First-principles data

[r²SCAN] cubic O3 W1 (I-43m): magnetization M = 0.0 μB per atom